compound & symmetry & system & method & remark & result \\
\hline
GaInSTe & - & two-dimensional crystal & HISS & - & theoretical widest gap near the Fermi level 1.152 eV; theoretical gap between filled and empty levels 1.152 eV \\
LaInO (lanthanum indium oxide) & No. 129 & (100) surface, slab thickness = 8.1 Å & r²SCAN & - & surface energy 0.69 J/m² \\
Co-Pd compound Co$_{5}$Pd & No. 164 & (10-10) surface, slab thickness = 13.1 Å & HSE06 & doubtful: the run may have ended in a false, metastable or unconverged electronic or spin state & work function 4.21 eV \\
SnGe$_{3}$Si$_{3}$ & No. 8 & $\mathrm{Al_{Si}}$ center (site 5 of 6), site fraction 1/18 & PBEsol & - & theoretical gap between filled and empty levels 0.000 eV \\
ZnTa$_{2}$O$_{6}$ (zinc tantalate) & No. 136 & - & HSE06 & - & formation energy -2.67 eV per atom \\
Ni$_{4}$Y$_{2}$Ge$_{3}$Si & No. 115 & $\mathrm{Pt_{Ni}}$ center (site 2 of 3), site fraction 1/16 & r²SCAN & - & density of states within about 0.4 eV of the Fermi level 0.494 states/eV per atom \\
NiAu2CuSn2 & Immm & (001) surface, 12.7 Å film & PBEsol & - & work function 4.61 eV \\
Sc$_{4}$CN & No. 10 & neutral $\mathrm{V_{N}}$ center, 24 atoms/cell & HSE06 & - & density of states within about 0.4 eV of the Fermi level 0.576 states/eV per atom \\